Task: estimate the MACE-MPA-0 (machine-learned potential) result for the (110) surface plane of Nb$_{3}$In (#123) (4.8 Å thin film).
Answer: surface energy per unit area 1.6 J m⁻²

Q: What does r2SCAN+rVV10 give for a vanadium-for-Cd substitution in wurtzite CdTe (#186) (substituted fraction x = 1/18) (remark: doubtful: it includes the strain energy of another functional's geometry)?
A: The ΔE$_{sub}$ is 1.1 eV.